DFT results

Compound; Symmetry; System; Theory; Remark; Result
diamond (carbon); -; point defect Mo_C, net magnetization 2 μB (q = 0), 1 μB (q = -1); HISS; -; "ΔQ (0/-1) 0.18 amu^½ Å; maximum atomic displacement between charge states 0 and -1 0.01 angstrom"
3L-MoS2 in the AbA/BcB/CaC configuration; -; stacking read from the bottom up, capitals denote anions, perpendicular displacement field D/ε0, positive from bottom to top, ions clamped; r2SCAN+rVV10; not checked against measurements; calculated E_g at 2 V/nm 0.866 eV
reaction of OH⁻(aq) with the low-k SiOCH model cluster Si(OSiH3)2(OH)-CH3 that cleaves the Si–C bond; -; 3 extra explicit H2O, [etchant] = 1 M, associative pathway; ωB97M-V/SMD//B3LYP-D4; this method missed its lab check; "G(reactant complex) − G(separated reactants) at 25 °C -10.7 kJ mol⁻¹; relative Gibbs energy of TS1 (Si-O bond forming and H transfer, 25 °C, separated reactants taken as zero) 51.4 kJ mol⁻¹; Gibbs free energy change for forming the intermediate adduct from the separated reactants at 25 °C 24.8 kJ mol⁻¹; Gibbs free energy of TS2 (Si–C bond cleavage with H transfer) relative to the separated reactants at 25 °C 129.2 kJ mol⁻¹; relative Gibbs energy of the post-reaction complex (25 °C, separated reactants as zero) -99.1 kJ mol⁻¹"
a-Ga2O3; -; "O atom (bonded to 4 Ga; 3.38 Å from the defect) at interstitial H (charge -1; as a hydroxyl; nearest metals Ga at 2.4 Å, Ga at 2.6 Å, Ga at 2.7 Å, Ga at 2.8 Å and Ga at 2.9 Å)"; r2SCAN; "such values missed their lab check; a learned potential made the glass; metals trap two of the electrons, and in HSE06 such forms are almost never as stable as charge +1; includes a lasting rearrangement of the glass; the sign means little, as η is near 1"; "oxygen-17 quadrupolar coupling C_Q 1.12 MHz; asymmetry parameter η of the electric field gradient tensor 0.99"
Si0.5Ge0.5(100)-(2×1), with one F on each dimer atom; -; "etch step (*Si)2GeF2 + HF(g) → (*Si)GeF3 + *SiH (HF breaking the Ge-Si back bond; once the site has reacted with 1 F2), at a site where one Ge atom starts bonded to F at 1.72, F at 1.77, Si at 2.39, Si at 2.40 Å, 1.22 nm² cell"; r2SCAN+rVV10; one random arrangement of the alloy; "r(Ge-F) at the TS, bond formed 1.92 angstrom; r(Si-H) at the TS, bond formed 1.83 angstrom; r(F-H) at the TS, bond broken 1.14 angstrom; r(Ge-Si) at the TS, bond broken 3.01 angstrom; lower bound on the imaginary frequency of the first-order saddle point 748 1/cm"
o-hafnium oxide; Pca2_1; V_O-V_O associate, charge +1, spin 1/2, on the O site with 3 Hf at a mean 2.10 Å and the O site with 4 Hf at a mean 2.18 Å, about C1 symmetry, nucleus: Hf with 5 O at 2.01 to 2.20 Å, 3.92 Å from the atom with the most spin; HSE06; the electron may be partly the host's own; "spin-up minus spin-down electron count in the atom's Voronoi cell 0.155 electrons; site-projected net spin of p character (PAW sphere) 0.003 electrons; d contribution to the site's PAW-sphere spin magnetisation 0.063 electrons"
the reaction Al(CH3)2F* → Al(CH3)F* + CH3* on Al/Rh-terminated RhAl(110); -; -; optB88-vdW//rev-vdW-DF2; this method puts whole depositions too far uphill; Δ_rE for separately adsorbed species -0.09 eV
isolated Bi atom on substrate-free 1T-HfSe2 single layer with a cross-layer Se vacancy pair on nearest-neighbour top and bottom sites; -; -; r2SCAN+rVV10; "this method missed its lab check; may not be converged; the empty opening is metastable"; "depth of the deepest binding site below the free-atom energy (positive if bound) 3.88 eV; energy of the transition state for crossing the sheet, with the free atom as zero -2.09 eV; energy relative to bulk Bi at its deepest site -1.34 eV; energy of the penetration transition state referenced to bulk Bi 0.45 eV; ΔE_min (ref. adatom on pristine sheet) -3.62 eV; energy of the penetration transition state referenced to the adatom on the pristine sheet -1.83 eV"
a-InGaZnO4 at a low density of 5.53 g/cm³; -; "O atom (neighbours Ga at 1.84 Å (which has 4 O), Ga at 1.88 Å (4 O), Zn at 1.99 Å (4 O); 2.56 Å from the defect) at an O vacancy holding one H (charge +1; as H on metal; the missing O was bonded to 1 In, 1 Ga and 1 Zn; nearest metals Zn at 1.9 Å, In at 2.1 Å, Ga at 2.7 Å, Zn at 3.4 Å and Zn at 3.4 Å)"; LAK ΔSCF on r2SCAN geometries; "not checked against measurements; a learned potential made the glass; includes a lasting rearrangement of the glass; without the cell's charged background, about 0.2 eV higher per unit of positive charge"; ΔE_B(O 1s) with respect to the pristine-film O average 1.12 eV
a-HfO2 on a-SiO2; -; "O atom (bonded to 1 Si at 1.64 Å and 2 Hf at 2.19 to 2.22 Å; 4.5 Å from the defect's centre; 0.9 Å into the amorphous HfO2 from the interface) at an O vacancy (charge 0; 3.1 Å into the amorphous SiO2 from the interface) in a stack"; HSE06 ΔSCF; "atoms' shifts narrowly missed their lab check; one small model of the interface"; O 1s chemical shift from the average binding energy in the bulk-like region of the amorphous HfO2 in the absence of the defect 0.88 eV
gas-phase protolysis Ru(CH3)Cp(CO)2 + N2H4 → Ru(NH2NH)Cp(CO)2 + CH4; -; -; ωB97M-V//ωB97X-D3(BJ); this method missed its lab check on activation energies; activation enthalpy at 298 K relative to the separated reactants on the singlet surface 180.2 kJ mol⁻¹
gas-phase reaction BH2(NMe2) → BH3 + MeN=CH2; -; -; ωB97M-V//PBE0-D3(BJ); not checked against measurements; "ΔrH(298 K) 260.4 kJ mol⁻¹; ΔG_rxn at 298 K and 1 bar 213 kJ mol⁻¹; ΔG_rxn at 500 K and 1 bar 181 kJ mol⁻¹; ΔG_rxn at 700 K and 1 bar 149 kJ mol⁻¹"
(2×2)-O_hcp/Ru(0001) at θ_O = 0.25; -; "surface Ru atom (bonded to 9 Ru, and to O of the adsorbate; 1.1 Å below the adsorbate-free surface's top heavy atom; one of 2 alike) beside adsorbed atomic O, at a coverage of 0.99/nm²"; r2SCAN+rVV10; a bond of the surface opens; "minimum bond distance r_min(Ru–Ru) 2.53 angstrom; longest Ru-Ru bond distance 2.85 angstrom; surface–adsorbate Ru–O bond length 1.99 angstrom"
the gas-phase reaction ZnMe(OPh) → ZnMe + OPh; -; -; ωB97M-V//PBE0-D3(BJ); not checked against measurements; "BDE at 298 K 310.1 kJ mol⁻¹; ΔG_rxn at 298 K and 1 bar 264 kJ mol⁻¹; ΔG_rxn at 500 K and 1 bar 230 kJ mol⁻¹; ΔG_rxn at 700 K and 1 bar 196 kJ mol⁻¹"
β-Si3N4(0001) surface with 6.0 NH2 and 6.0 NH groups per nm²; -; "etch step (*N)SiF3 + HF(g) + NH3(g) → *NH + NH3(g) + SiF4(g) (HF breaking the last Si-N back bond, with NH3 as the proton's relay; once the site has reacted with 2 HF; the site also has a dative bond), 1.50 nm^2 surface supercell"; HSE06-D3(BJ)//r2SCAN+rVV10; "r2SCAN+rVV10 missed its lab check on barriers; the reference surface relaxed to a lower form"; "E_a from the adsorbed state 0.86 eV; apparent activation barrier relative to the separated reactants -0.38 eV; reverse barrier from the adsorbed products 1.42 eV; maximum energy climb along the path through desorption, from any state to a later one 1.34 eV"
unsupported ultrathin film of rutile-phase SnO2 (P42/mnm) consisting of 4 cation planes parallel to (110); -; ε_∥ = -2% (biaxial), no surface passivation; LDA on r2SCAN+rVV10 geometries; not checked against measurements; "surface energy (mean of both faces, relative to the equally strained crystal) 1.34 J m-2; energy relative to the bulk rutile (P42/mnm) phase without strain 462.4 meV per cation; energy of the equally strained crystal that it was cut from relative to the bulk rutile (P42/mnm) phase without strain 31.6 meV per cation; absolute electrostatic potential energy difference between the vacuum regions on either side of the slab 0.01 eV"
otherwise hydrogen-terminated Ge(110) surface; -; band of the Ge-H stretch of GeH bonded to three Ge (2 modes per cell) at the reacting site after the step GeH4(g) → GeH3* + H* (at two bonded surface atoms (bare Ge and bare Ge)), supercell cross-section 1.4 nm²; PBEsol; "not checked against measurements; the product may have lower forms"; surface-normal component of the infrared intensity per cell 19 km/mol
gas-phase protolysis Si(CH3)3(N(CH3)2) + N2H4 → Si(CH3)3(NHNH2) + HN(CH3)2; -; -; PW6B95-D3(BJ)//ωB97X-D3(BJ); -; reaction enthalpy ΔH_r (298 K) -2.5 kJ mol⁻¹
a-In-Zn-O (cation ratio In:Zn = 1:1); -; "O atom (bonded to 2 In and 2 Zn; 2.74 Å from the defect) at an O vacancy holding one H (charge +1; as H on metal; the missing O was bonded to 1 In and 3 Zn; nearest metals Zn at 1.9 Å, Zn at 2.0 Å, Zn at 2.2 Å, In at 2.4 Å and Zn at 3.0 Å)"; r2SCAN; "such values missed their lab check; a learned potential made the glass; the sign means little, as η is near 1"; "oxygen-17 quadrupolar coupling C_Q 2.52 MHz; asymmetry parameter η of the electric field gradient tensor 0.97"
bare W(110); -; "bis(ethylbenzene)molybdenum adsorbed on a full inhibitor layer of acetylacetone (enol) (bound by Hacac → C5H7O2* + ½ H2; 2.7 per nm²), less one molecule per cell,, 1.48 nm² cell"; r2SCAN+rVV10; not checked against measurements; adsorption energy for molecular (undissociated) adsorption, negative if favorable -1.03 eV
dissociation of Si(CH3)(OC(CH3)(CHC(CH3)(O)))* into SiOC(CH3)(CHC(CH3)(O))* and CH3* on the Cu(111) surface; -; -; RPBE//rev-vdW-DF2; -; activation energy from the adsorbed reactant 1.18 eV
silicon; Fd-3m; Ni on an interstitial site at the Frank sessile partial dislocation of interstitial type, Burgers vector 1/3⟨111⟩, line along ⟨110⟩, fault plane (111), core structure: 5/7 ring, with every atom fourfold, one defect per 15.4 Å of line; r2SCAN; this method missed its lab check; "E_b to the dislocation (E_b > 0 attractive), E_F − E_VBM = 0.16 eV 0.79 eV; E_b to the dislocation (E_b > 0 attractive), E_F − E_VBM = 0.42 eV 0.79 eV"
CH3C(CH2)OH(ads) → CH3C(CH)OH(ads) + H(ads) on CoAl(110) with mixed Al/Co termination; -; -; harmonic transition-state theory on rev-vdW-DF2; this method missed its lab check on barriers; "log10 k_fwd (s⁻¹) at 200 °C 11.7; log10 k_fwd (s⁻¹) at 300 °C 12.0; log10 k_fwd (s⁻¹) at 400 °C 12.2; log10 k_b (s⁻¹ per site, unit coverages) at 300 °C 7.8; log10 of the probability of reaction per surface impingement from the gas at 300 °C 0.0"
CCC adsorbed on Rh(211); -; -; rev-vdW-DF2; this method missed its lab check; formation energy ΔE_f with respect to gaseous CH4 and H2 4.35 eV
lanthanum–mercury neutral-atom pair in isolation; -; lowest electronic state found, head-on collision, vs. center-of-mass energy; scalar-relativistic Hartree-Fock; not checked against measurements; "r_min(E = 1000 eV) 0.787 angstrom; r_min(E = 3000 eV) 0.579 angstrom"
Si-O bond breaking by H2O, with assistance from H3PO4, in the water-solvated Si(OH)3-OSiF3 cluster model of SiO2; -; 3 extra explicit H2O, [etchant] = 1 M, associative pathway; LC-ωPBE-D3(BJ)/SMD//B3LYP-D4; "this method missed its lab check; in ωB97M-V/SMD it lies below a neighboring minimum, so is no barrier from that side"; Gibbs free energy of the second transition state (H transfer) relative to the separated reactants at 25 °C 55.1 kJ mol⁻¹
gas-phase dissociative electron attachment e⁻ + IrCp(CO)(N2) → IrCp(CO)⁻ + N2; -; -; B2GP-PLYP-D3(BJ)//ωB97X-D3(BJ); not checked against measurements; 0 K thermochemical threshold energy -0.17 eV
H3O⁺-assisted cleavage of the Si–O bond by HF in water for the SiF3-OSiF3 cluster model of SiO2; -; 3 additional explicit water molecules, 1 M preassociated etchant, associative pathway; LC-ωPBE-D3(BJ)/SMD//B3LYP-D4; this method missed its lab check; relative Gibbs energy of the post-reaction complex (25 °C, separated reactants as zero) 33.6 kJ mol⁻¹
gas-phase dissociative electron attachment e⁻ + Si(SiMe3)Cl3 → Si(SiMe3)Cl2 + Cl⁻; -; -; PBE0-D3(BJ)//ωB97X-D3(BJ); not checked against measurements; 0 K thermochemical threshold energy 1.00 eV
the reaction N2H4* → 2 NH2* on Mo(110) precovered with 1.7 (Cp) per nm²; -; 1.75 nm² cell; harmonic transition-state theory on optB88-vdW//rev-vdW-DF2; the same calculation in rev-vdW-DF2 missed its lab check on clean surfaces' barriers; "log10 k_fwd (s⁻¹) at 200 °C 12.2; log10 k_fwd (s⁻¹) at 300 °C 12.4; log10 k_fwd (s⁻¹) at 400 °C 12.6; log10 k_b (s⁻¹ per site, unit coverages) at 300 °C -13.3"
unsupported 8-cation-layer ZrO2 (011) slab cleaved from the monoclinic P21/c phase; -; H2O adsorbed on both faces, 2 per 38 Å² on each; r2SCAN+rVV10; "the same calculation in HSE06 missed its lab check; sensitive to the arrangement of H; the k-mesh can miss a band edge"; ionisation energy from the bulk band edge (mean of both faces) 6.72 eV
SiH3 adsorbate on a clean TiSi2(001) substrate (C54 phase); -; not dissociated, surface concentration 0.64E14 cm-2; optB88-vdW; "the thin slab distorts; the surface is metastable, as it has a lower form"; shortest H-Ti bond length between adsorbate and surface 1.87 angstrom